Computed values

The reaction I(g) → I(surface) on I-covered Ir(111) at a coverage of 11.8 I atoms/nm², starting from the clean surface (periodic surface cell, 0.76 nm² in area) was studied in RPBE//r²SCAN+rVV10 (remark: r2SCAN+rVV10 missed its lab check; a rebuilt layer, which a real surface needn't reach), where its average reaction energy from zero to this coverage equals -1.34 eV.